When the reaction O-BCl2* + N2H4 → O-BCl(NHNH2)* + HCl (co-reactant's ligand exchange; following O-H* + BCl3 → O-BCl2* + HCl; the grafted B is bonded to one O of the surface) on α-cristobalite SiO$_{2}$(101) surface with 4.9 single silanol groups/nm² (calculated in a cell of 1.63 square nanometers) is calculated with r²SCAN+rVV10, the E$_{HOMO}$ − E$_{vac}$ of the slab before the reaction step is -8.25 eV, the lowest unoccupied energy level of the starting slab with respect to vacuum is -1.65 eV, the top of the slab's occupied states referenced to vacuum after the step once any gaseous product has left is -6.49 eV and the energy of the slab's lowest unoccupied state relative to the vacuum level after reaction and removal of any gas-phase product is -1.48 eV.
When an O atom (neighbours Zn at 1.92 Å (which has 4 O), Zn at 1.96 Å (4 O), Zn at 2.08 Å (3 O), In at 2.16 Å (6 O); 2.92 Å from the defect) at an O vacancy holding one H (charge -1; as H on metal; the missing O was bonded to 1 In, 1 Ga and 2 Zn; nearest metals Ga at 1.5 Å, Zn at 1.9 Å, In at 2.0 Å, Zn at 2.7 Å and Zn at 2.8 Å) in amorphous In-Ga-Zn oxide (In:Ga:Zn = 5:1:6) is calculated with LAK ΔSCF on r²SCAN geometries (remark: not checked against measurements; a learned potential made the glass; it may ionize in a larger cell; metals trap two of the electrons, and in HSE06 such forms are almost never as stable as charge +1; without the cell's charged background, about 0.2 eV higher per unit of positive charge), the O 1s BE shift vs. mean O BE of the defect-free film is 0.33 eV.
We ran HSE06 on Ni on Ge's site in rutile GeO2 [P42/mnm] (charge -2, spin 1, about D2h symmetry, nucleus: O with 3 Ge at 1.86 to 1.90 Å, 4.38 Å from the atom with the most spin, mean of 2 alike) and found that its smallest-magnitude principal value of the ¹⁷O hyperfine tensor is -3.93 MHz, its intermediate-magnitude principal value of the ¹⁷O hyperfine tensor is -3.97 MHz, its principal component of A(¹⁷O) with the largest absolute value is -5.01 MHz and its core contribution to the ¹⁷O Fermi contact term is 0.08 MHz.
When a Zn atom (bonded to 4 O; 3.45 Å from the defect) at an O vacancy holding two H (charge +2; as one H on metal and a hydroxyl; the missing O was bonded to 4 Zn; nearest metals Zn at 1.8 Å, Zn at 1.9 Å, Zn at 2.1 Å, Zn at 2.4 Å and Zn at 3.4 Å) in amorphous Ga-Zn oxide (Ga:Zn = 1:2) is calculated with LAK on r²SCAN geometries (remark: such values missed their lab check; a learned potential made the glass), the C_Q(⁶⁷Zn) is 32.9 MHz.
We ran HSE06 on Ge$_{i}$ migration in zircon-type ZrSiO$_{4}$ (path: the lowest for long-range travel along one line, charge +4) (remark: depends on the cell's size; not checked against measurements) and found that its activation energy for migration is 1.16 eV.
When a substitutional ruthenium impurity at the carbon site (Ru$_{C}$) in hafnium carbide [Fm$\bar{3}$m] is calculated with optB86b-vdW on r²SCAN geometries (remark: not checked against measurements), the Ru impurity formation energy, referenced to bulk Ru and diamond is 6.85 eV.
We ran RPBE on rescaled r²SCAN geometries on a free-standing (11$\bar{2}$0) nanofilm (thickness 0.65 nm) of molybdenum phosphide [P$\bar{6}$m2] (4 atomic planes, ordered array of 5.6 N adatoms per nm² on the upper surface) (remark: functionals differ widely on its moments) and found that its highest atom-resolved magnetic moment is 0.20 Bohr magnetons, its lowest signed atom-resolved magnetic moment (positive along the largest moment) is -0.03 Bohr magnetons and its sum of local magnetic moments per 9-atom cell is 0.21 Bohr magnetons.
We ran r²SCAN+rVV10//rev-vdW-DF2 on C2H2 adsorbed on Al-terminated D023-ZrAl3(110) (remark: the same calculation in rev-vdW-DF2 missed its lab check on binding energies) and found that its harmonic Gibbs free energy of adsorption at 10 Pa and 200 °C is -1.52 eV, its harmonic Gibbs free energy of adsorption at 10 Pa and 300 °C is -1.26 eV and its harmonic Gibbs free energy of adsorption at 10 Pa and 400 °C is -1.00 eV.
We ran DD-RSH-CAM on interstitial palladium (Pd$_{i}$) in HZO [P$\bar{1}$] (ordered phase of the alloy) (remark: a lower state may be missing; this method missed its lab check on levels) and found that its ZPL energy for hole capture by the +1 charge state is 3.58 eV, its Franck–Condon shift for hole capture at charge +1 is 1.45 eV, its PL peak position for radiative hole capture by the +1 charge state is 2.13 eV and its full width at half maximum of the emission band at 300 K for hole capture at charge +1 is 0.78 eV.
We ran ωB97X-D3(BJ) on the gas-phase reaction Ru(dmbd)(CO)2 + Si(CH3)(OSiH3)3 → Ru(Si(OSiH3)3)(dmbd)(CH3)(CO)2 (second reactant: a molecular model of a methyl; surface modeled: a low-k organosilicate; dmbd: 2,3-dimethylbutadiene) and found that its Ru partial charge in the first reactant (Hirshfeld scheme) is 0.30 e, its d(Si–C) of the reacting bond in the second reactant is 1.84 Å, its Mayer bond order (MBO) of the reactive Si–C bond in the second reactant is 1.22 and its net atomic charge of the reacting Si in reactant 2 by Hirshfeld partitioning is 0.57 e.
We ran HSE06 on HfO$_{2}$/GaAs(110) interface with a nearby arsenic vacancy (0.9 Å into the GaAs from interface 1, the upper (110) face of GaAs against HfO$_{2}$, site bonded to 3 Ga + 1 Hf) (remark: one site in one model) and found that its net magnetic moment (spin only) in charge state -1 is 0.00 Bohr magnetons and its smallest Ga-Ga interatomic distance across the vacant site (charge state -1) is 2.59 Å.
When a Ga atom (bonded to 4 O; 3.23 Å from the defect) at interstitial H (charge -1; as H on metal; nearest metals In at 1.8 Å, Ga at 2.9 Å, Ga at 3.0 Å, Ga at 3.2 Å and Ga at 3.3 Å) in amorphous In-Ga oxide (In:Ga = 1:1) is calculated with HSE06 on r²SCAN geometries (remark: such values missed their lab check; a learned potential made the glass; usually not the lowest form at this charge), the NQCC C_Q for Ga-71 is -17.4 MHz.
We ran LAK with a full core hole on r²SCAN geometries on an O atom (neighbours Zn at 1.90 Å (which has 3 O), Zn at 1.92 Å (3 O), Zn at 1.97 Å (4 O), Zn at 2.08 Å (4 O); 2.61 Å from the defect) at an O vacancy (charge +2; the missing O was bonded to 1 Ga and 3 Zn; nearest metals Zn at 2.3 Å, Zn at 2.4 Å, Ga at 2.7 Å, Zn at 2.7 Å and Zn at 3.2 Å) in gallium zinc oxide (amorphous, 1 Ga per 5 Zn) (convolved with a 1 eV broadening function, energies calibrated on the observed peak of ZnO) (remark: such values missed their lab check; a learned potential made the glass) and found that its O K-edge onset energy (σ = 0.25 Mb) is 532.49 eV, its center of gravity of the O K-edge absorption from 528 to 548 eV is 538.37 eV, its oxygen K-edge absorption peak energy (1st of 2 peaks) is 533.7 eV and its O K-edge XAS peak position (peak 2 of 2) is 541.4 eV.
When the Si(NH$_{2}$)$_{2}$(OH)-NH$_{2}$ + N(CH$_{3}$)$_{4}$⁺/OH⁻ reaction in water (Si–N cleavage, silicon nitride cluster model) (3 extra explicit H2O, [preassociated etchant] = 1 M, associative mechanism) is calculated with PBE0-D3(BJ)/SMD//B3LYP-D4 (remark: this method missed its lab check), the Gibbs free energy change from the separated reactants to the product complex at 25 °C is -50.7 kJ/mol.
We ran PBEsol on perovskite-phase CaTiO$_{3}$ with Nd occupying 3 of the Ca sites and Al occupying 3 of the Ti sites in 8 formula units (single SQS, zero stress, space group P1, pseudocubic axes with a ≤ b ≤ c) (remark: not checked against measurements) and found that its cell length a is 3.782 Å, its b is 3.792 Å, its lattice parameter c is 3.797 Å and its formula unit volume V$_{fu}$ is 54.45 Å3.
When the removal of one surface atom as IrO3(g) on O-covered Ir(111) at a coverage of 7.9 O atoms/nm², starting from the clean surface (simulation cell with a 0.76 nm² cross-section parallel to the surface) is calculated with rev-vdW-DF2//r²SCAN+rVV10 (remark: not checked against measurements; an upper bound), the minimum removal energy over the sites sampled, any ligands coming from the surface is 5.59 eV.